## A15 V3Al, Ge dopant on an Al site, 12.5% Ge substitution
MS-PBEl results
density of states within about 0.4 eV of the Fermi energy: 1.403 states/eV per atom

## In3Ga4AsSb6 in P1, neutral Sb-site vacancy (site 2 of 6), supercell size: 28 atoms, reference: pure elements
TPSS results
remark: doubtful: it includes the strain energy of another functional's geometry
formation energy E_f: 1.9 eV